Simulation summary

## Ti2PtAl3 (space group P63/mmc, hexagonal), neutral aluminum-on-platinum antisite defect (Al_{Pt}), 36 atoms per supercell, pure elements as reference
HSE06 results
remark: doubtful: it includes the strain energy of another functional's geometry
formation energy: 2.75 eV